Simulation summary

| Crystal | Symmetry | System | Theory | Remark | Result |
|---|---|---|---|---|---|
| MgZn2Se3 | Imm2 | - | r2SCAN+D3(BJ)-ATM | - | energy of formation -1.03 eV per atom |
| Ba$_3$HfTiSnO$_9$ | P3m1 | - | r²SCAN | without LO-TO splitting | top optical phonon 783 cm⁻¹ |
| Zn$_3$Al | P$\bar{6}$m2 | - | SCAN | - | volume 14.6 Å³ per atom |
| Cs2AgRhCl6 | P-3m1 | +1% biaxial strain in the (10-10) plane | PET-OMAD-S (machine-learned potential) | - | energy relative to the unstrained cell 0.357 meV/atom; mean in-plane stress, positive in tension 0.201 GPa |